Simulation summary

Compound & Theory & Minimum adsorbate–surface Al–Ir distance [Å] & Minimum Al-Al bond length between adsorbate and surface [Å] & Minimum adsorbate–surface C–Ir distance [Å] & Minimum adsorbate–surface C–Al distance [Å] & Minimum adsorbate–surface Cl–Ir distance [Å] & Maximum C-C bond length within the adsorbate [Å] \\
\hline
AlCpCl2 adsorbed on Al/Ir-terminated IrAl(110) & rev-vdW-DF2 & 2.45 & 2.69 & 2.21 & 2.33 & 2.56 & 1.53 \\